{"formula": "Si2N2O", "sg": "Cmc21", "case": "P on Si's site next to interstitial H, charge -1, spin 1/2, about C1 symmetry, nucleus: Si with 1 O at 1.64 Å and 3 N at 1.70 to 1.72 Å, 2.73 Å from the atom with the most spin", "xc": "r2SCAN on HSE06 geometries", "remark": "this charge is never the stable one", "Voronoi atomic spin population ρ [electrons]": 0.008}
{"formula": "3C-silicon carbide", "case": "B(Si) center, 3C polytype, charge 0, spin 1/2, about C3v symmetry, nucleus: C with 4 Si at 1.89 to 1.90 Å, 2.96 Å from the atom with the most spin, mean of 3 alike", "xc": "r2SCAN on HSE06 geometries", "Voronoi atomic spin population ρ [electrons]": 0.046}